Calculated properties

Al7Cu8Ce2Li2 in C2/m by DFT-PBE -> computed electronic band gap 0.00 eV
ordered Sn0.75Ge1.25O3 in R3 by DFT-r2SCAN -> calculated density 5.03 g/cm³, formation energy with respect to competing phases 21 meV per atom, energy of cohesion 4.80 eV atom⁻¹
VRuO4 in I41md by r²SCAN+U -> calculated density 5.85 g/cm³, formation energy with respect to competing phases 18 meV per atom, DOS at EF 0.24 per eV per atom
BaMnCl5 in Pmmm by r²SCAN+U -> calculated density 2.56 g/cm³, formation energy with respect to competing phases 61 meV per atom
Ba2Al6S11 in P1 by HSEsol -> volume per atom 22.4 Å³ per atom
Cd3KCs2P3 in P63/mcm by DFT-r2SCAN -> calculated density 4.31 g/cm³, formation energy with respect to competing phases 24 meV per atom, energy of cohesion 2.18 eV atom⁻¹
double perovskite OsCoSr2O6 in I4/m by DFT-r2SCAN -> volume per atom 12.1 Å³ per atom
Sn4PtLi in I4/mcm by DFT-r2SCAN -> magnetic moment per atom 0.00 μB per atom
Ti2CN in I41/amd by DFT-r2SCAN -> computed electronic band gap 0.00 eV
Pb2OF2 in Pnma, gap: HSE06, wavelength: 589, thickness: 500 by PBE with spin-orbit coupling, by independent particles and with the shift to HSE06's gap, at long wavelengths -> n(0) (IPA, with SOC) 2.12, static-limit birefringence Δn(0) at the independent-particle level (SOC included) 0.093
SnEu3I8 in R-3m by r²SCAN+U, with Eu²⁺ and U = 5 eV -> lowest-lying empty 4f level position calculated with r2SCAN + Hubbard U 10.0 eV, r2SCAN+U energy of the highest occupied 4f state -0.3 eV
Mn3Rh4Bi in R-3m by DFT-PBE -> volume per atom 15.4 Å³ per atom